Calculated properties

L21 SnCo2Hf by vdW-DF-cx -> density of states within about 0.2 eV of the Fermi energy 0.535 states/eV per atom, average vF 2.558 10⁵ m/s, DOS spin polarization near EF -13.48 %, highest spin magnetic moment among all atomic sites 1.000 μB
CuY2Mg (P4mm), in the MgY2Ag lattice by DFT-HSE06 (remark: doubtful: the cells may be in different spin or electronic states, so their differences needn't come from the stated change) -> density of states within about 0.2 eV of the Fermi energy 0.475 states/eV per atom
RuW (Cmmm) by r2SCAN-L -> density of states within about 0.2 eV of the Fermi energy 0.484 states/eV per atom, average vF 4.558 10⁵ m/s
CGe3Si (Imm2) by DFT-PBEsol -> density of states within about 0.2 eV of the Fermi energy 0.099 states/eV per atom, arithmetic mean of the Voigt and Reuss shear moduli 62.19 GPa, E_Hill 154.2 GPa, Voigt-Reuss-Hill Poisson ratio ν_VRH 0.240, Vickers hardness predicted by an empirical model 9.390 GPa, longitudinal wave speed cL in a polycrystal 6.088 km/s
ordered CaZn0.5Cd1.5GaAl (C2), applied [001]–[010] shear of +2.25% by DFT-PBEsol -> density of states within about 0.2 eV of the Fermi energy 0.326 states/eV per atom, strain energy Es 0.970 meV per atom, shearing stress (τ) 0.704 GPa
Hf3CdN4 (Pm-3m) by DFT-PBEsol -> density of states within about 0.2 eV of the Fermi energy 0.160 states/eV per atom, arithmetic mean of the Voigt and Reuss shear moduli 149.7 GPa, E_Hill 375.2 GPa, C11 505.6 GPa, C12 127.3 GPa, C44 128.0 GPa
3R-NbS2, (0001) plane strained biaxially by -0.5% by LDA (VWN) -> density of states within about 0.2 eV of the Fermi energy 0.921 states/eV per atom, average vF 2.323 10⁵ m/s
Ag2CaGe2 (I4/mmm), +2% axial strain along [110] at fixed cross-section by revTPSS -> density of states within about 0.2 eV of the Fermi energy 0.298 states/eV per atom
Sc4Y (I4/mmm) by LDA (VWN) -> density of states within about 0.2 eV of the Fermi energy 1.774 states/eV per atom
GaAl2PBi2 (P3m1) by DFT-r2SCAN -> density of states within about 0.2 eV of the Fermi energy 0.075 states/eV per atom
CuRu (P4mm) by DFT-r2SCAN -> density of states within about 0.2 eV of the Fermi energy 0.911 states/eV per atom, Drude plasma energy ħω_p averaged over directions 5.452 eV, free-carrier plasma energy in the ab plane 6.322 eV, unscreened plasma frequency along c 3.043 eV, orientation-averaged ρλ product 6.936 10⁻¹⁶ Ω m², resistivity–mean free path product in the basal plane 5.231 10⁻¹⁶ Ω m²
B19 IrW, (010) plane strained biaxially by -2.25% by DFT-r2SCAN -> density of states within about 0.2 eV of the Fermi energy 0.567 states/eV per atom, average vF 6.101 10⁵ m/s, strain energy Es 38.09 meV per atom, mean in-plane stress σ∥ (positive = tensile) -18.88 GPa
W2Ta (Cmcm) by PBEsol+SOC -> density of states within about 0.2 eV of the Fermi energy 0.416 states/eV per atom
VAu3Cu2 (P4/mmm) by DFT (LDA) (remark: not the ground state; doubtful) -> density of states within about 0.2 eV of the Fermi energy 0.643 states/eV per atom
Co2TaSb2 (P-3m1) by DFT-r2SCAN -> density of states within about 0.2 eV of the Fermi energy 0.597 states/eV per atom
TiW2B2 (P4/mbm) by DFT-PBEsol -> density of states within about 0.2 eV of the Fermi energy 0.220 states/eV per atom, arithmetic mean of the Voigt and Reuss shear moduli 220.9 GPa, E_Hill 534.9 GPa, C11 610.3 GPa, C12 130.3 GPa, C13 176.9 GPa
PdMoTi2 (P4/mmm) by DFT-HSE06 -> density of states within about 0.2 eV of the Fermi energy 0.556 states/eV per atom, average vF 3.880 10⁵ m/s
CuAuBa2 (Fm-3m) by DFT-r2SCAN -> density of states within about 0.2 eV of the Fermi energy 0.882 states/eV per atom, Drude plasma energy ħω_p averaged over directions 5.145 eV, orientation-averaged ρλ product 11.62 10⁻¹⁶ Ω m²
Pd2Zr (Fddd) by DFT (LDA) -> density of states within about 0.2 eV of the Fermi energy 0.371 states/eV per atom
AlCdF6 (R-3) by DFT (LDA) -> density of states within about 0.2 eV of the Fermi energy 1.232 states/eV per atom
α-VSr2O4 by DFT-r2SCAN -> density of states within about 0.2 eV of the Fermi energy 0.281 states/eV per atom, DOS spin polarization near EF 96.90 %, highest spin magnetic moment among all atomic sites 0.857 μB
Mo2TiNb (Imm2) by DFT (LDA) -> density of states within about 0.2 eV of the Fermi energy 0.888 states/eV per atom, average vF 4.161 10⁵ m/s
TlTi2 (I4/mmm) by DFT-r2SCAN -> density of states within about 0.2 eV of the Fermi energy 0.765 states/eV per atom, average vF 3.008 10⁵ m/s
Cu2AgBr4 (I-4) by OFR2 -> density of states within about 0.2 eV of the Fermi energy 0.965 states/eV per atom